Simulation summary

According to PBEsol, Ru-for-Cu substitution at the Σ5 (310)[001] STGB of θ-CuAl<sub>2</sub> (one solute atom per 0.91 nm²) (remark: not checked against measurements) has a segregation energy from a substitutional site in bulk CuAl2 (negative if bound) (most stable site) of -0.02 eV.
According to RPBE+D4, S substituting for Cu at the coincidence interface of Al-terminated θ-CuAl2(001) with two sheets of graphene (one solute atom per 1.08 nm², matched at 3:20 surface cells, rotated by 15°, graphene strained by 3.5% and -0.4%) (remark: not checked against measurements; an idealized interface, with no sites tried inside the graphene; the solute relaxes over 1 Å off that site) has a segregation energy from a substitutional site in bulk CuAl2 (negative if bound) (most stable site) of -2.12 eV.
According to r2SCAN, S substituting for Al at the coincidence interface of Al-terminated θ-CuAl2(001) with O-terminated α-quartz SiO2(0001) (substituting for Al 0.4 Å from the interface plane, one solute atom per 1.08 nm², matched at 3:5 surface cells, rotated by 15°, SiO2 strained by 3.5% and -0.4%) (remark: not checked against measurements; an idealized interface, with no sites tried inside the SiO2; the partner has distorted; the solute relaxes over 1 Å off that site) has a segregation energy from a substitutional site in bulk CuAl2 (negative if bound) of -1.32 eV.
At the r2SCAN level, Al substituting for Cu at the coincidence interface of Al-terminated θ-CuAl2(001) with TiN(001) (substituting for Cu 2.2 Å from the interface plane, one antisite atom per 0.72 nm², matched at 1:4 surface cells, rotated by 0°, TiN strained by 0.3% and 0.3%) (remark: not checked against measurements; an idealized interface, with no sites tried inside the TiN) shows a segregation energy from a substitutional site in bulk CuAl2 (negative if bound) of 0.32 eV.
According to r2SCAN, S substituting for Al at the coincidence interface of Al-terminated θ-CuAl2(001) with Ti(0001) (substituting for Al 0.5 Å from the interface plane, towards the Ti, one solute atom per 1.08 nm², matched at 3:15 surface cells, rotated by 15°, Ti strained by 0.1% and -3.6%) (remark: not checked against measurements; an idealized interface, with no sites tried inside the Ti; the partner has distorted; a lower, rearranged form isn't counted; the host has moments that may be an artifact; the interface was relaxed in a higher electronic state; the solute relaxes over 1 Å off that site) has a segregation energy from a substitutional site in bulk CuAl2 (negative if bound) of -1.77 eV.
At the r2SCAN level, Si substituting for Cu at the metastable form of the coincidence interface of Al-terminated θ-CuAl2(001) with Ta-terminated WC-type TaN(0001) (one solute atom per 1.08 nm², matched at 3:15 surface cells, rotated by 15°, TaN strained by 0.1% and -3.7%) (remark: not checked against measurements; an idealized interface, with no sites tried inside the TaN; the clean interface may be only metastable) shows a segregation energy from a substitutional site in bulk CuAl2 (negative if bound) (most stable site) of -1.27 eV.